Calculated properties

Crystal & Symmetry & Case & Functional & Remark & Result \\
\hline
diamond cubic silicon & Fd$\bar{3}$m, no. 227 & (O$_{\mathrm{i}}$–N$_{\mathrm{Si}}$) defect complex, charge +1, Cs symmetry, local vibrational mode: the highest of 3, an asymmetric Si-O-Si stretch & DFT (r2SCAN) & - & isotope shift of the harmonic wavenumber (¹⁸O in place of ¹⁶O at the defect's O) -49.4 cm-1 \\
m-hafnium oxide & - & (H$_{\mathrm{i}}$–Sc$_{\mathrm{Hf}}$) defect complex, charge 0, C1 symmetry, local vibrational mode: the 3rd highest of 3, a bend or wag of H across its bond to O & DFT (r2SCAN) & may lie within the host's longitudinal optical band & isotope shift of the harmonic wavenumber (¹⁸O in place of ¹⁶O at an O 0.98 Å from the defect's H) -2.7 cm-1 \\
β-Si3N4 & P63/m & C on Si's site next to C on Si's site, charge -4, C1 but nearly Cs symmetry, local vibrational mode: the highest of 5 found about its light atoms, an asymmetric N-C-C stretch & DFT (r2SCAN) & the structure may be metastable in r2SCAN; further local modes may be missing & isotope shift of the harmonic wavenumber (¹³C in place of ¹²C at both of the defect's C) -64.4 cm-1; isotope shift of the harmonic wavenumber (¹⁵N in place of ¹⁴N at an N 1.19 Å from the defect's C) -19.0 cm-1 \\
α-quartz silica & P3$_{2}$21, no. 154 & (F$_{\mathrm{O}}$–B$_{\mathrm{Si}}$) defect complex, charge 0, C1 symmetry, local vibrational mode: the highest of 5, mainly a stretch of O-B & DFT (r2SCAN) & its lab check passed, but had no case like this & isotope shift of the harmonic wavenumber (¹⁰B in place of ¹¹B at the defect's B) 36.2 cm-1; isotope shift of the harmonic wavenumber (¹⁸O in place of ¹⁶O at an O 1.37 Å from the defect's B) -13.0 cm-1 \\
wurtzite GaN & P63mc & Fe on Ga's site next to interstitial N, charge -1, Cs symmetry, local vibrational mode: the 2nd highest of 3 & DFT (r2SCAN) & may lie within the host's longitudinal optical band & isotope shift of the harmonic wavenumber (¹⁵N in place of ¹⁴N at the defect's N) -6.7 cm-1 \\
InGaZnO4 & P2/m & N on O's site, Ga and Zn ordered in rows, charge +4, C1 symmetry, local vibrational mode: the highest of 3 found about its light atoms & DFT (r2SCAN) & its lab check passed, but had no case like this; further local modes may be missing & isotope shift of the harmonic wavenumber (¹⁵N in place of ¹⁴N at the defect's N) -22.6 cm-1; isotope shift of the harmonic wavenumber (¹⁸O in place of ¹⁶O at an O 1.35 Å from the defect's N) -17.2 cm-1 \\
cubic boron arsenide & F$\bar{4}$3m, no. 216 & (H$_{\mathrm{i}}$–H$_{\mathrm{i}}$) defect complex, charge 0, C3v symmetry, local vibrational mode: the 2nd highest of 6, mainly a stretch of As-H & DFT (r2SCAN) & the cell may be too small & isotope shift of the harmonic wavenumber (D in place of H at both of the defect's H) -620.1 cm-1; harmonic H/D wavenumber ratio (D in place of H at both of the defect's H) 1.406 \\
monoclinic ordered Hf$_{0.5}$Zr$_{0.5}$O$_{2}$ & Pc, no. 7 & (H$_{\mathrm{i}}$–Sc$_{\mathrm{Hf}}$) defect complex, polar orthorhombic phase, Hf and Zr in alternate (001) planes, charge +1, C1 symmetry, local vibrational mode: the 2nd highest of 3, a bend or wag of H across its bond to O & DFT (r2SCAN) & - & isotope shift of the harmonic wavenumber (¹⁸O in place of ¹⁶O at an O 0.98 Å from the defect's H) -2.2 cm-1 \\
4H-silicon carbide & - & (H$_{\mathrm{i}}$–C$_{\mathrm{i}}$) defect complex, 4H polytype, charge 0, Cs symmetry, local vibrational mode: the 2nd highest of 7, a bend or wag of H across its bond to C & DFT (r2SCAN) & - & isotope shift of the harmonic wavenumber (¹³C in place of ¹²C at the defect's C) -2.3 cm-1; isotope shift of the harmonic wavenumber (¹³C in place of ¹²C at a C 1.40 Å from the defect's C) -10.1 cm-1 \\
alpha-Al2O3 & R-3c & C on Al's site next to interstitial H, charge 0, C3 symmetry, local vibrational mode: the 3rd highest of 4 & DFT (r2SCAN) & its lab check passed, but had no case like this & isotope shift of the harmonic wavenumber (D in place of the defect's H) -21.8 cm-1; harmonic H/D wavenumber ratio (D in place of the defect's H) 1.022; isotope shift of the harmonic wavenumber (¹³C in place of ¹²C at the defect's C) -21.8 cm-1 \\
hafnon (hafnium silicate) & - & (H$_{\mathrm{i}}$–B$_{\mathrm{Si}}$) defect complex, charge 0, C1 symmetry, local vibrational mode: the 3rd highest of 4 & DFT (r2SCAN) & its lab check passed, but had no case like this; may lie within the host's longitudinal optical band & isotope shift of the harmonic wavenumber (¹⁰B in place of ¹¹B at the defect's B) 28.5 cm-1 \\
monoclinic zirconia & P2$_{1}$/c, no. 14 & (Si$_{\mathrm{Zr}}$–Nb$_{\mathrm{Zr}}$) defect complex, charge -1, C1 symmetry, local vibrational mode: the 2nd highest of 2, mainly a stretch of O-Si & DFT (r2SCAN) & its lab check passed, but had no case like this & isotope shift of the harmonic wavenumber (³⁰Si in place of ²⁸Si at the defect's Si) -7.3 cm-1; isotope shift of the harmonic wavenumber (¹⁸O in place of ¹⁶O at an O 1.65 Å from the defect's Si) -28.5 cm-1 \\
C & Fd-3m & interstitial C next to interstitial C, charge +1, C2h symmetry, local vibrational mode: the highest of 5 found about its light atoms, shared by the defect's C and C & DFT (r2SCAN) & the defect has a further local mode, which wasn't calculated & isotope shift of the harmonic wavenumber (¹³C in place of ¹²C at both of the defect's C) -47.8 cm-1 \\
wurtzite zinc oxide & - & (V$_{\mathrm{O}}$–N$_{\mathrm{O}}$) defect complex, charge -1, Cs symmetry, local vibrational mode: the 2nd highest of 3, mainly a stretch of Zn-N & DFT (r2SCAN) & its lab check passed, but had no case like this & isotope shift of the harmonic wavenumber (¹⁵N in place of ¹⁴N at the defect's N) -17.7 cm-1 \\
zincblende Si$_{0.5}$Ge$_{0.5}$ & - & (H$_{\mathrm{i}}$–B$_{\mathrm{Ge}}$) defect complex, an ordered alloy, charge 0, C3v symmetry, local vibrational mode: the highest of 6, an asymmetric B-H-Si stretch & DFT (r2SCAN) & rough, as the stretch pulls hard on its neighbours & isotope shift of the harmonic wavenumber (D in place of the defect's H) -536.9 cm-1; harmonic H/D wavenumber ratio (D in place of the defect's H) 1.401 \\
cubic aluminum arsenide & - & (H$_{\mathrm{i}}$–O$_{\mathrm{As}}$) defect complex, charge 0, Cs symmetry, local vibrational mode: the highest of 10 found about its light atoms, mainly a stretch of Al-H & DFT (r2SCAN) & further local modes may be missing; rough, as the stretch pulls hard on its neighbours & isotope shift of the harmonic wavenumber (D in place of the defect's H) -463.0 cm-1; harmonic H/D wavenumber ratio (D in place of the defect's H) 1.401 \\
orthorhombic disilicon dinitride oxide & Cmc2$_{1}$, no. 36 & (C$_{\mathrm{N}}$–C$_{\mathrm{N}}$) defect complex, charge +2, C1 symmetry, local vibrational mode: the highest of 2, shared by the defect's C and C & DFT (r2SCAN) & its lab check passed, but had no case like this; the structure may be metastable in r2SCAN; may lie within the host's longitudinal optical band & isotope shift of the harmonic wavenumber (¹³C in place of ¹²C at both of the defect's C) -45.4 cm-1; isotope shift of the harmonic wavenumber (³⁰Si in place of ²⁸Si at a Si 1.75 Å from the defect's C) -1.4 cm-1 \\
c-indium oxide & - & (H$_{\mathrm{i}}$–Al$_{\mathrm{In}}$) defect complex, charge +1, C1 symmetry, local vibrational mode: the 2nd highest of 4, a bend or wag of H across its bond to O & DFT (r2SCAN) & - & isotope shift of the harmonic wavenumber (D in place of the defect's H) -269.0 cm-1; harmonic H/D wavenumber ratio (D in place of the defect's H) 1.374 \\
cubic cadmium telluride & - & (H$_{\mathrm{i}}$–As$_{\mathrm{Te}}$) defect complex, charge 0, C3v symmetry, local vibrational mode: the highest of 3, mainly a stretch of As-H & DFT (r2SCAN) & - & isotope shift of the harmonic wavenumber (D in place of the defect's H) -596.1 cm-1; harmonic H/D wavenumber ratio (D in place of the defect's H) 1.405 \\
anatase titanium dioxide & I4$_{1}$/amd, no. 141 & (H$_{\mathrm{i}}$–H$_{\mathrm{i}}$) defect complex, charge +2, C2h symmetry, local vibrational mode: the 2nd highest of 4, shared by the defect's H and H & DFT (r2SCAN) & - & isotope shift of the harmonic wavenumber (D in place of H at both of the defect's H) -974.3 cm-1; harmonic H/D wavenumber ratio (D in place of H at both of the defect's H) 1.375; isotope shift of the harmonic wavenumber (¹⁸O in place of ¹⁶O at an O 0.98 Å from the defect's H) -10.7 cm-1 \\
β-Ga2O3 & C2/m & Be on Ga's site next to S on O's site, charge +3, at a 6-fold site of Ga and a 4-fold site of O, C1 but nearly Cs symmetry, local vibrational mode: the 2nd highest of 3, an asymmetric O-S-O stretch & DFT (r2SCAN) & its lab check passed, but had no case like this; the structure may be metastable in r2SCAN & isotope shift of the harmonic wavenumber (³⁴S in place of ³²S at the defect's S) -8.3 cm-1; isotope shift of the harmonic wavenumber (¹⁸O in place of ¹⁶O at an O 1.58 Å from the defect's S) -21.2 cm-1 \\
rutile tin dioxide & P4$_{2}$/mnm, no. 136 & (H$_{\mathrm{i}}$–V$_{\mathrm{Sn}}$) defect complex, charge -3, C1 but nearly Cs symmetry, local vibrational mode: the 2nd highest of 3 found about its light atoms, a bend or wag of H across its bond to O & DFT (r2SCAN) & further local modes may be missing & isotope shift of the harmonic wavenumber (¹⁸O in place of ¹⁶O at an O 0.98 Å from the defect's H) -6.3 cm-1 \\
diamond-cubic germanium & Fd$\bar{3}$m, no. 227 & (P$_{\mathrm{Ge}}$–N$_{\mathrm{Ge}}$) defect complex, at the measured lattice, charge 0, C3v symmetry, local vibrational mode: the highest of 3, 2-fold degenerate & DFT (r2SCAN) & - & isotope shift of the harmonic wavenumber (¹⁵N in place of ¹⁴N at the defect's N) -18.0 cm-1 \\
2H-MoS2 & P63/mmc & N on S's site next to a vacancy of S, 2H polytype, at the measured lattice, charge +1, C3v symmetry, local vibrational mode: the 2nd highest of 2 & DFT (r2SCAN) & the structure may be metastable in r2SCAN; may lie within the host's longitudinal optical band & isotope shift of the harmonic wavenumber (¹⁵N in place of ¹⁴N at the defect's N) -6.6 cm-1 \\